Calculated properties

- YbCu [Pnma]: r²SCAN real part of the dielectric constant at a wavelength of 633 nm -13, imaginary part of the relative permittivity at 633 nm 16